- ClO₃Rb (space group No. 160): DFT-PBEsol theoretical smallest valence-to-conduction band gap at the same k-point 5.130 eV
- marcasite FeS2 (space group Pnnm), at 5 GPa: GLLB-SC theoretical smallest valence-to-conduction band gap at the same k-point 2.255 eV